{"compound": "anatase-structured TiO₂", "system": "pseudomorphic (112) layer, biaxial strain ε∥ = +1%, C2/c, indexed on the ideal anatase cell with b ≥ a, one domain, constant-strain conditions at 0 K", "method": "DFT (PBEsol)", "remark": "the same calculation in r2SCAN+rVV10 missed its lab check", "permittivity between fields of ±1 MV/cm (normal to the film)": 53.4, "polarization induced by 1 MV/cm (normal to the film) [μC/cm²]": 4.64, "energy density stored at 1 MV/cm (normal to the film) [J/cm³]": 2.32}
{"compound": "dissociation of adsorbed CH₃OH into adsorbed CH₂OH and H on W(110)", "method": "optB88-vdW//rev-vdW-DF2", "remark": "not checked against measurements", "reaction energy (each species adsorbed separately) [eV]": -0.48}